Calculated properties

1. monoclinic CrMn2AuN (P2): hybrid DFT (HSE06) highest spin moment of any atom 3.893 μB
2. tetragonal Ru4Al3B2 (P4/mmm), neutral Al monovacancy (next to 2 Al, 4 B and 8 Ru), 36-atom cell: BEEF-vdW density of electronic states g(E) within roughly 0.4 eV on either side of the Fermi level 0.431 states/eV per atom
3. Cd5ZnSe6 (P31m), (10-10) surface, 6.4 Å film: DFT (r2SCAN) nearest-neighbor distance averaged over all atoms 2.548 Å, slab thickness between the outermost nuclei 4.675 Å, shortest interatomic distance 2.453 Å
4. SrTl, (110) thin film, about 8 Å thick: WC computed E_g 0.00 eV
5. tetragonal Mg3Sc4Cu (P4/mmm), (110) slab, 11.5 Å film: hybrid DFT (HSE06) computed E_g 0.00 eV
6. MgLa2Pt2Al3 (Cm), (010) surface, 8.7 Å film: DFT (r2SCAN) nearest-neighbor distance averaged over all atoms 2.656 Å, slab thickness between the outermost nuclei 6.884 Å, shortest interatomic distance 2.473 Å
7. monoclinic Zr3Ti2S10 (C2/m), free-standing 2D crystal, 2 layers: rVV10 EA 5.79 eV
8. monoclinic Bi3Sb2Te2 (C2/m), (100) slab, 21.6 Å film: MVS work function φ 3.55 eV
9. tetragonal NbCo2Pt (P4/mmm): r2SCAN+rVV10 density of electronic states g(E) within roughly 0.4 eV on either side of the Fermi level 0.442 states/eV per atom, spin polarization ratio near the Fermi energy -19.64 %, highest spin moment of any atom 0.790 μB
10. MgPd4Sn2 (R-3m), (0001) surface, 14.5 Å film: DFT (r2SCAN) E_surf 0.72 J m⁻²
11. monoclinic Rb2Na2Cu2SbP (Pm): WC (remark: doubtful: it includes the strain energy of another functional's geometry) formation energy referenced to the P21/m phases of RbNaCuP and RbNaCuSb 2.355 meV per atom
12. hexagonal Y3MnAl3Ge2 (P-62m), neutral Y-on-Al antisite, 27-atom cell: DFT (PBEsol) (remark: not the ground state; doubtful) density of electronic states g(E) within roughly 0.4 eV on either side of the Fermi level 0.514 states/eV per atom, spin polarization ratio near the Fermi energy -14.18 %, net spin magnetic moment per cell 1.897 μB, highest spin moment of any atom 2.236 μB
13. trigonal LaH2I (P-3m1): N12-SX CBM effective mass 0.77 m_e
14. trigonal Mo2Al (P-3m1), neutral Al monovacancy, 27-atom cell, Al-rich: hybrid DFT (HSE06) (remark: doubtful: it includes the strain energy of another functional's geometry) energy of formation 3.16 eV
15. rhombohedral BaZn2Al (R3m): DFT (r2SCAN) lattice constant a 4.362 Å, c-axis length 18.38 Å
16. cubic TiFeCuAl (F-43m), (110) slab, 16.6 Å film: DFT (r2SCAN) computed E_g 0.00 eV